DFT results

Ba(C2H2O4)(C2O4)·2H2O [C2/c] was studied in r²SCAN and r²SCAN+rVV10, where its static dielectric constant equals 7. Within DFT-r2SCAN, langasite-type STGS is found to have a maximum squared thickness-shear coupling factor of 3.3 %, a maximum effective transverse piezoelectric stress constant of a clamped thin film of 0.57 C/m² and a largest piezoelectric energy harvesting (PEH) figure of merit of 3.2 GPa. Within DFT-r2SCAN, K2TiSi3O9 [P63/m] is found to have a max. phonon frequency of 1166 1/cm. SrCr2(P2O7)2 [P-1] was studied in r²SCAN+U and HSE06, where its strongest IR peak position equals 988 1/cm, its band strength A of the most intense IR absorption equals 3503 km/mol, its total infrared absorption intensity equals 18355 km/mol and its highest LO frequency of the IR-active modes equals 1282 1/cm. Ag2NiCrF7 weberite was studied in r²SCAN+U, where its Cr rms displacement from equilibrium along a, ⟨u_a²⟩^(1/2), at 298 K equals 0.067 Å, its √⟨u_b²⟩ of Cr at 298 K equals 0.076 Å, its rms displacement of Cr along c at 298 K equals 0.087 Å, its F rms displacement from equilibrium along a, ⟨u_a²⟩^(1/2), at 298 K equals 0.118 Å, its √⟨u_b²⟩ of F at 298 K equals 0.133 Å and its rms displacement of F along c at 298 K equals 0.132 Å. magnesium tetraboride [Pnma] was studied in DFT-r2SCAN, where its distance to the convex hull equals 0.0 meV per atom, its cohesive energy of the solid equals 5.47 eV per atom and its density equals 2.53 g/cc. As measured, MgB4 (Pnma) has a density of 2.495 g/cm³ (pycnometry). caesium chromate [Pnma] was studied in DFT-r2SCAN (remark: without LO-TO splitting), where its maximum zone-center phonon frequency (no LO-TO splitting) equals 952 1/cm. Within DFT-r2SCAN, Y2Ni2Ga [Immm] is found to have a Ga rms displacement from equilibrium along a, ⟨u_a²⟩^(1/2), at 298 K of 0.079 Å, a √⟨u_b²⟩ of Ga at 298 K of 0.082 Å and an rms displacement of Ga along c at 298 K of 0.102 Å.